Simulation summary

Q: What does r2SCAN+rVV10 give for Pb/h-BN (one Pb atom, pristine unsupported monolayer) (in its adsorbed configuration)?
A: The Bader charge of Pb is 0.03 e, the Hirshfeld moment of Pb is 1.71 μB, the net spin moment is 2 μB and the shortest Pb-N distance is 2.77 Å.